Computed values

Within r²SCAN, a normal Ge-Ge bond near the interface between nitrided GeO2 and Ge(001) (1.1 Å into the Ge from interface 2, total charge 0, reaction: among the atoms of Ge-Ge + HF, a step that breaks Ge-Ge and F-H and forms Ge-H, Ge-H and Ge-F) (remark: one path at one site in one model; not checked against measurements) is found to have an initial-state energy on the reaction path, measured from the bare neutral site and isolated HF of -0.03 eV and an energy change from the isolated neutral site and gaseous HF to the final state of 0.53 eV.
Within r²SCAN, a regular Zn-O bond near the interface of amorphous HfO2 on amorphous InGaZn4O7 (1.9 Å into the amorphous InGaZn4O7 from interface 2, total charge 0, reaction: among the atoms of Zn-O + HF, a step that breaks Zn-O, Zn-F, O-Hf, Hf-O and O-H and forms Zn-F, O-Hf, O-H and Hf-O) (remark: one path at one site in one model; may include a change elsewhere in the stack; an end point may not be fully relaxed; not checked against measurements) is found to have an initial-state energy on the reaction path, measured from the bare neutral site and isolated HF of -1.23 eV and an energy change from the isolated neutral site and gaseous HF to the final state of -0.83 eV.
Within HSE, a normal Si-O bond near the amorphous SiO2/amorphous InGaZnO4 interface (model 2) (2.1 Å into the amorphous SiO2 from interface 1, total charge 0, reaction: Si-O + HF → Si-F + H-O) (remark: one path at one site in one model; may include a change elsewhere in the stack; not checked against measurements) is found to have an initial-state energy on the reaction path, measured from the bare neutral site and isolated HF of 0.10 eV, an apparent reaction barrier measured from the isolated neutral site and gaseous HF of 1.99 eV and an energy change from the isolated neutral site and gaseous HF to the final state of 1.20 eV.
Within r²SCAN, ordinary Zn–O bond in the vicinity of the interface of amorphous HfO2 on amorphous In3GaZn2O8 (0.9 Å into the amorphous HfO2 from interface 1, total charge 0, reaction: among the atoms of Zn-O + HF, a step that breaks O-H and Hf-O and forms Zn-O, O-Hf and O-H) (remark: one path at one site in one model; not checked against measurements) is found to have an initial-state energy on the reaction path, measured from the bare neutral site and isolated HF of -0.96 eV and an energy change from the isolated neutral site and gaseous HF to the final state of -1.50 eV.
a regular Si-O bond near the interface of SiO2 on the polar faces of GaN (1.3 Å into the amorphous SiO2 from interface 1, the Ga face, (0001), of GaN against SiO2, total charge 0, reaction: Si-O + HF → Si-F + H-O) was studied in HSE (remark: one path at one site in one model; not checked against measurements), where its initial-state energy on the reaction path, measured from the bare neutral site and isolated HF equals -0.53 eV, its apparent reaction barrier measured from the isolated neutral site and gaseous HF equals 1.40 eV and its energy change from the isolated neutral site and gaseous HF to the final state equals -0.82 eV.
Within r²SCAN, ordinary Zn–O bond in the vicinity of the interface of amorphous HfO2 on amorphous InGaZnO4 (0.4 Å into the amorphous HfO2 from interface 1, total charge 0, reaction: among the atoms of Zn-O + HF, a step that breaks Ga-O, Ga-O, Zn-O, Zn-O, O-H, Hf-O and Hf-O and forms Zn-O, O-H and Hf-O) (remark: one path at one site in one model; not checked against measurements) is found to have an initial-state energy on the reaction path, measured from the bare neutral site and isolated HF of -1.30 eV and an energy change from the isolated neutral site and gaseous HF to the final state of -1.46 eV.
ordinary Ga–O bond in the vicinity of the interface of amorphous Al2O3 on amorphous In3GaZn2O8 (0.4 Å into the amorphous Al2O3 from interface 1, total charge 0, reaction: Ga-O + HF → Ga-F + H-O) was studied in RPBE (remark: one path at one site in one model; not checked against measurements), where its initial-state energy on the reaction path, measured from the bare neutral site and isolated HF equals 0.77 eV.
ordinary Hf–O bond in the vicinity of the interface of amorphous HfO2 on amorphous InGa3Zn2O8 (3.0 Å into the amorphous HfO2 from interface 1, total charge 0, reaction: among the atoms of Hf-O + HF, a step that breaks O-Hf, O-H, O-Hf, O-Hf, Hf-O, Hf-O and Hf-F and forms Zn-O, O-Hf, O-Hf, O-Hf, O-Hf, O-Hf, O-H, Hf-F, Hf-O, Hf-F and Hf-O) was studied in r2SCAN+rVV10 (remark: one path at one site in one model; may include a change elsewhere in the stack; not checked against measurements), where its initial-state energy on the reaction path, measured from the bare neutral site and isolated HF equals -1.05 eV and its energy change from the isolated neutral site and gaseous HF to the final state equals -1.01 eV.
a near-interface O vacancy in interface model 2 of SiO2 on Si(001) (1.4 Å into the Si from interface 1, total charge 0, reaction: Si-Si + HF → Si-F + H-Si) was studied in HISS (remark: one path at one site in one model; may include a change elsewhere in the stack; not checked against measurements), where its initial-state energy on the reaction path, measured from the bare neutral site and isolated HF equals -0.13 eV, its apparent reaction barrier measured from the isolated neutral site and gaseous HF equals 1.63 eV and its energy change from the isolated neutral site and gaseous HF to the final state equals -0.54 eV.
an O vacancy near the interface of SiO2 on Si0.75Ge0.25(001) strained to Si (0.9 Å into the Si0.75Ge0.25 from interface 1, total charge 0, reaction: Si-Si + HF → Si-F + H-Si) was studied in r2SCAN+rVV10 (remark: one path at one site in one model; the reactants have a lower arrangement; not checked against measurements), where its initial-state energy on the reaction path, measured from the bare neutral site and isolated HF equals -0.18 eV.
Within RPBE, ordinary Al–O bond in the vicinity of the interface of amorphous Al2O3 on amorphous InGaZn4O7 (1.3 Å into the amorphous Al2O3 from interface 2, total charge 0, reaction: among the atoms of Al-O + HF, a step that breaks Ga-O, In-O, Zn-F, Zn-O, O-Al, O-H, Al-O and Al-O and forms In-O, Zn-O, O-Al, O-H, O-Al, Al-O, Al-F and Al-F) (remark: one path at one site in one model; not checked against measurements) is found to have an initial-state energy on the reaction path, measured from the bare neutral site and isolated HF of 0.90 eV and an energy change from the isolated neutral site and gaseous HF to the final state of 0.97 eV.
Within r²SCAN, a normal As–As bond in the vicinity of the In0.5Ga0.5As(001)/Al2O3 interface (In0.5Ga0.5As with As termination) (1.2 Å into the In0.5Ga0.5As from interface 1, the upper As-terminated (001) face of In0.5Ga0.5As against Al2O3, total charge 0, reaction: among the atoms of As-As + HF, a step that breaks As-As, Al-O and F-H and forms As-As, As-H, Al-F and Al-F) (remark: one path at one site in one model; an end point may not be fully relaxed; the path dips below its start; not checked against measurements) is found to have an initial-state energy on the reaction path, measured from the bare neutral site and isolated HF of -0.22 eV.